With r²SCAN+U+rVV10 shifted to the HSE06 gap, we obtain for FeBaCl4 [I4_122] a refractive index at 589 nm (across c) of 1.68 and a refractive index at 589 nm (along c) of 1.72. With r²SCAN+U shifted to the HSE06 gap, we obtain for Li2Fe2Mo3O12 [Pbcn] a refractive index at 589 nm (along a) of 2.07, a refractive index at 589 nm (along b) of 2.02 and a refractive index at 589 nm (along c) of 2.02.